r2SCAN+rVV10 gives Cs4MnZr2Cl12 in P3m1 a formation enthalpy of -2.21 eV atom⁻¹.
vdW-DF3-opt2 gives Hg(NH2)Br in Pmma a formation enthalpy of -0.29 eV atom⁻¹.